## BiSbSeTe<sub>2</sub> (P2/m), atomically thin sheet, thickness of 2 layers
r2SCAN+D3(BJ) results
IP: 5.10 eV

## Bi<sub>3</sub>Sb<sub>3</sub>Se<sub>5</sub>S<sub>4</sub>, atomically thin sheet
DFT (PBE) results
hole eff. mass (directional harmonic avg.): 1.413 mₑ
E<sub>mix</sub> (reference: BiSbS<sub>3</sub> and BiSbSe<sub>3</sub> sheets of the same type): 0.853 meV atom⁻¹

## InAlS<sub>3</sub> (indium aluminum sulfide) (P6<sub>3</sub>/mmc), V<sub>S</sub>[0] center (4-fold site), 30-atom supercell
HSE06@PBE results
calculated largest energy gap near the Fermi level: 1.634 eV
calculated gap between the highest occupied and lowest unoccupied levels: 1.634 eV

## Hf<sub>3</sub>AlN (hafnium aluminum nitride) (Cmcm), Cl<sub>N</sub> center, 1 of 6 replaced
DFT (PBEsol) results
a-axis length: 3.327 Å
cell parameter along the b axis: 11.31 Å
lattice parameter c: 8.870 Å
mean distance between the dopant and its 6 nearest neighbours: 2.421 Å
relative variation of the volume per atom: 2.290 %

## In3Al2P2As3 (Cm)
DFT (PBE) results
a-axis length: 7.230 Å
cell parameter along the b axis: 4.176 Å
lattice parameter c: 17.29 Å

## CSi2N4 (P21/m), (010) surface, 5.5 Å film
SevenNet-0+D3(BJ) (machine-learned potential) results
surface energy σ: 1.01 J/m²

## TiNiSi<sub>4</sub> (titanium nickel silicide) (R-3m), (11-20) facet, 7.3 Å thick
DFT (PBEsol) results
surface energy σ: 1.64 J/m²

## Zr6CN5 (P2/m), neutral N vacancy (site 3 of 3), 24-atom cell
DFT-LDA results
mean density of states in a window of roughly ±0.4 eV centred on E<sub>F</sub>: 0.302 states/eV per atom

## alpha-Co<sub>2</sub>Si (010), 3.7 Å thick
SevenNet-0 (machine-learned potential) results
surface energy σ: 2.11 J/m²

## Cs<sub>4</sub>NF (010) (C2/m), 4.5 Å thick
WC results
remark: doubtful: it includes the strain energy of another functional's geometry
surface energy σ: 0.16 J/m²

## W2SSe2Te (Cm)
HSE06@PBE results
calculated E<sub>g</sub>^dir: 1.639 eV

## SnGeSeTe (R3m)
HSE06@PBE results
calculated E<sub>g</sub>: 0.63 eV